Calculated properties

a-In–Ga–Zn–O with cation ratio In:Ga:Zn = 10:1:1, O atom (bonded to 3 In at 2.06 to 2.14 Å), pristine structure from quench run 7 | r2SCAN with semicore states (remark: such values missed their lab check; a learned potential made the glass) | quadrupole coupling C_Q of ¹⁷O -3.80 MHz